First-principles data

According to r2SCAN meta-GGA, LaScCu2Si2 (P-3m1) has a Vzz at the Si nucleus of 1.13 ×10²¹ V/m² and an asymmetry parameter of the electric field gradient at Si of 0.00.

At the r2SCAN meta-GGA level, LaCu2InO4 (P-3m1) shows a formation energy per atom of -1.81 eV/atom.

According to r2SCAN meta-GGA, NiIrSn4 (P4/mmm) has an electron occupation of the 5p subshell per tin atom of 2.6 and a centroid of the occupied Sn 5p PDOS (EF = 0) of -3.96 eV.

At the r2SCAN meta-GGA level, TiNbGa (P6_3/mmc) shows a single-crystal elastic constant C11 of 280 GPa, a single-crystal elastic constant C12 of 109 GPa, a single-crystal elastic constant C13 of 72.0 GPa, a single-crystal elastic constant C33 of 320 GPa and a single-crystal elastic constant C44 of 74.4 GPa.

At the r2SCAN meta-GGA level, TaNb6 (I4/mmm) shows a bandwidth of hyperbolic dispersion of 0.00 eV and an average interband contribution to Im(ε) in the 800–2500 nm range of 9.8.

According to r2SCAN meta-GGA, CuZnGaSe3 (Cm) has a Bader volume averaged over Cu sites of 15.3 Å3, a Bader volume averaged over Zn sites of 14.7 Å3, a Bader volume averaged over Ga sites of 14.9 Å3 and a Bader volume averaged over Se sites of 29.4 Å3.

At the r²SCAN shifted to the HSE06 gap level, Na2BaAl4Si4O16 (Iba2) shows an optical absorption edge at 1 μm⁻¹ (direct transitions only) of 7.54 eV, a theoretical excess of the optical onset over the energy gap of 0.88 eV, an optical absorption edge at 10 μm⁻¹ (direct transitions only) of 8.19 eV, a direct-transition absorption coefficient α(589 nm) of 0.00 per μm and an ideal PCE at 0.5 μm absorber thickness (direct transitions only) of 0.0 %.

According to r2SCAN meta-GGA, Sc12Ni6Cu (Im-3) has a scandium site moment of 0.09 Bohr magnetons, a nickel site moment of 0.04 Bohr magnetons and a copper site moment of 0.07 Bohr magnetons.